{"formula": "HfPtZn", "sg": "Cmcm", "xc": "DFT (r2SCAN)", "DOS within ~0.2 eV of EF [states/eV per atom]": 0.360}
{"formula": "Nb3Pd", "case": "(010) film, about 9 Å thick ({110} on the underlying cubic axes)", "xc": "rev-vdW-DF2", "DOS within ~0.2 eV of EF [states/eV per atom]": 1.033}
{"formula": "Ba9Ga4", "sg": "I4/m", "case": "(110) surface, 9.4 Å film", "xc": "DFT (PBEsol)", "DOS within ~0.2 eV of EF [states/eV per atom]": 1.371}
{"formula": "PdCu3Ga3", "sg": "P63/m", "case": "(0001) surface, 4.2 Å film", "xc": "DFT (PBEsol)", "DOS within ~0.2 eV of EF [states/eV per atom]": 0.422}
{"formula": "Mn2IrAl", "sg": "F-43m", "case": "(110) surface, 4.1 Å film", "xc": "DFT (r2SCAN)", "DOS within ~0.2 eV of EF [states/eV per atom]": 0.544, "degree of spin polarisation around EF [%]": -10.25, "largest single-site spin moment (m_max) [Bohr magnetons]": 4.204}
{"formula": "BaSrMgIn (110) surface", "sg": "F-43m", "case": "11.7 Å film", "xc": "EV93", "DOS within ~0.2 eV of EF [states/eV per atom]": 0.729}
{"formula": "TiCu2", "sg": "P6/mmm", "case": "(10-10) surface, 10.9 Å film", "xc": "r2SCAN+D3(BJ)-ATM", "DOS within ~0.2 eV of EF [states/eV per atom]": 0.746}
{"formula": "Ta2Co3Sn", "case": "(10-10) film, about 13 Å thick (on the ordered crystal's own axes), with Fe for the outermost Co", "xc": "DFT (r2SCAN)", "DOS within ~0.2 eV of EF [states/eV per atom]": 0.702, "degree of spin polarisation around EF [%]": -33.00, "largest single-site spin moment (m_max) [Bohr magnetons]": 3.240}
{"formula": "CaSc4Zn5", "sg": "P4/mmm", "xc": "hybrid DFT (HSE06)", "DOS within ~0.2 eV of EF [states/eV per atom]": 0.529}
{"formula": "BaIrAs2 (001) surface", "sg": "Cmcm", "case": "9.0 Å film", "xc": "DFT (r2SCAN)", "DOS within ~0.2 eV of EF [states/eV per atom]": 0.567}
{"formula": "Mo4ReS8Se2", "sg": "Cm", "case": "sheet, 2 layers", "xc": "HSE06+D3(BJ)", "remark": "doubtful: the average over energy may be far from the value at the Fermi level itself, and can even change the other way", "DOS within ~0.2 eV of EF [states/eV per atom]": 0.300}
{"formula": "NbPt8 (001) surface", "sg": "I4/mmm", "case": "7.8 Å film", "xc": "r2SCAN+SOC", "DOS within ~0.2 eV of EF [states/eV per atom]": 0.981}